First-principles data

When an O vacancy with added N (charge 0; spin moment 1 μB; 5.2 Å into the amorphous Al2O3 from the interface; nearest its centre are N at 0.0 Å, Al at 1.8 Å and Al at 1.9 Å) in a stack of a-Al2O3-coated a-InGa3Zn2O8 is calculated with PBEsol on HSE06 geometries (remark: atoms' shifts narrowly missed their lab check; one small model of the interface; includes a wider rearrangement of the stack), the initial-state shift in the 2p binding energy of one aluminum atom caused by the defect centered 1.8 Å away is -0.72 eV, the initial-state shift in the 2p binding energy of one aluminum atom caused by the defect centered 1.9 Å away is -0.54 eV, the initial-state shift in the 2p binding energy of one aluminum atom caused by the defect centered 2.0 Å away is -0.34 eV, the defect-induced initial-state O 1s binding-energy shift for one atom 2.6 Å from the defect center (lower-valued of 2 site types at that distance) is -0.23 eV, the defect-induced initial-state O 1s binding-energy shift for one atom 2.6 Å from the defect center (higher-valued of 2 site types at that distance) is 0.02 eV and the defect-induced initial-state O 1s binding-energy shift for one atom 2.7 Å from the defect center (lower-valued of 2 site types at that distance) is -0.43 eV.